Computed values

| Compound | Space group | experiment | Method | Result |
|---|---|---|---|---|
| Rb₂CrCl₂F₄ | No. 139 | - | r²SCAN+U | calculated least direct gap 1.20 eV |
| sodium manganese trichloride (NaMnCl₃) | No. 148 | - | DFT (PBE) | net moment 0.00 μB per atom |
| Ba3TiS5 | I4/mcm | - | r2SCAN meta-GGA | net moment 0.00 μB per atom |
| Na₃FeN₂ | No. 136 | - | r2SCAN meta-GGA | density 2.52 g/cm³; energy above competing phases 183 meV/atom; cohesive energy 2.87 eV/atom |
| CsNaFe₂O₄ | No. 148 | - | r²SCAN+U | energy of formation -1.69 eV per atom |
| greenockite (cadmium monosulfide) | - | band gap 2.45 eV (wurtzite, direct), density 4.84 g/cm³ (300 K) | r²SCANh | calculated least direct gap 2.22 eV; density 4.74 g/cm³ |
| Ba₂Mn₂SbAs₃ | No. 44 | - | r²SCAN+rVV10 | energy of formation -0.97 eV per atom |
| Rb₃BiO₄ | No. 13 | - | DFT (PBE) | energy of formation -1.20 eV per atom |